monoclinic Mg5Au4Al11 in C2/m, #12 by DFT-r2SCAN => total magnetic moment per atom 0.00 Bohr magnetons per atom
triclinic LuNbO3 in P1, #1 by DFT-r2SCAN => mass density 8.43 g/cm3, ΔE vs. competing phases -40 meV/atom, cohesive energy per atom 7.14 eV atom⁻¹
La2ZrO5 in C2/c by DFT-r2SCAN => total magnetic moment per atom 0.00 Bohr magnetons per atom
Ta2Cu in I4/mmm, no spin by DFT-r2SCAN => mass density 14.70 g/cm3, cohesive energy per atom 6.43 eV atom⁻¹, DOS at the Fermi level 0.692 per eV per atom
orthorhombic Sc4FeSe in Pnma, #62 by DFT-r2SCAN => mean atomic volume 20.4 Å3/atom
NaLi3Hf2S6 in C2/m, no spin by DFT-r2SCAN => mass density 4.05 g/cm3, cohesive energy per atom 4.64 eV atom⁻¹
tetragonal TaFe2Rh in P4/mmm, #123 by DFT-r2SCAN => mean atomic volume 13.7 Å3/atom
monoclinic Ga8O5(BO4)(BO3)3 in Cm, #8 by DFT-HSE06 => calculated Eg 4.87 eV; vs experiment: Ga8O5(BO4)(BO3)3 (C2/m): band gap = 4.46 eV (powder, sol-gel synthesis)